{"formula": "hexafluorobutadiene adsorbed on bare Pt(111)", "case": "coverage 0.94 × 10¹⁴ cm⁻², molecular state", "xc": "vdW-DF2", "shortest C(adsorbate)-Pt(surface) bond length [Å]": 2.08}
{"formula": "cyclo[CH2CH2CH2CHCH2CH2CHCH] on Si-terminated PtSi(011) (axes b < a < c)", "xc": "rev-vdW-DF2", "shortest adsorbate-to-substrate C–Pt bond distance [Å]": 2.29, "shortest adsorbate-to-substrate C–Si bond distance [Å]": 1.90, "largest C-C bond length inside the adsorbate [Å]": 1.55}